First-principles data

the monoclinic Ti2HfMoC4 (010) surface (space group C2/m) (6.2 Å thick layer) was studied in r2SCAN+SOC, where its work function φ equals 3.90 eV.
Within HSE06 hybrid DFT, the (100) surface of La2Ru2Al (space group Immm) (8.0 Å film) is found to have a work function φ of 3.11 eV.
A free-standing 2D crystal of monoclinic PtInF6 (space group C2/m) (N = 2 layers) was studied in MVS, where its work function φ equals 6.39 eV.
The (010) surface of LaCo2Zn5 (space group Immm) (7.2 Å film) was studied in r2SCAN meta-GGA, where its work function φ equals 4.07 eV.
The (0001) surface of Sc4Ir2Rh (space group R-3m) (14.6 Å film) was studied in HSE12s, where its work function φ equals 2.86 eV.
Within r2SCAN+rVV10, the bcc V (001) surface (7.4 Å thick layer) (remark: doubtful: a missing or small moment may come from starting with too little spin, or none) is found to have a work function φ of 3.85 eV. As measured, V (Im-3m) has a work function of 4.3 eV (bulk).
the tetragonal Mg5AgSn4 (110) surface (space group P4/mmm) (4.7 Å thick layer) was studied in WC, where its work function φ equals 4.12 eV.
the tetragonal Ti2WCu (110) surface (space group P4/mmm) (8.9 Å thick layer) was studied in r2SCAN+SOC, where its work function φ equals 4.50 eV.
The point defect Nb_Ti in a sheet of TiPtSe4 (1/6 substitution) was studied in r2SCAN meta-GGA, where its work function φ equals 4.76 eV.
the hexagonal SrCu3 (10-10) surface (space group P63/mmc) (10.8 Å thick layer) was studied in HISS, where its work function φ equals 3.35 eV.
Within r2SCAN+SOC, the (010) surface of ZrMo3C2N2 (space group C2/m) (5.9 Å film) is found to have a work function φ of 3.53 eV.
A (001) film of WAl (about 12 Å thick ({100} on the underlying cubic axes)) was studied in HSE06 hybrid DFT (remark: doubtful), where its work function φ equals 3.45 eV.
The (11-20) surface of Y3C (space group R-3m) (8.9 Å film) was studied in rMS-RPBEl, where its work function φ equals 2.79 eV.
the monoclinic Rh2AsSb (001) surface (space group P21/c) (8.7 Å thick layer) was studied in r2SCAN meta-GGA, where its work function φ equals 4.72 eV.
Within r2SCAN+D3(BJ), a free-standing 2D crystal of monoclinic HfPtSe3Te (space group Cm) (1-layer-thick film) (remark: doubtful) is found to have a work function φ of 4.69 eV.
the hexagonal Au3Cu2Zn3 (10-10) surface (space group P-62m) (18.1 Å thick layer) was studied in HSE06 hybrid DFT (remark: doubtful: the k-mesh, or the interpolation on it, may be too coarse), where its work function φ equals 4.29 eV.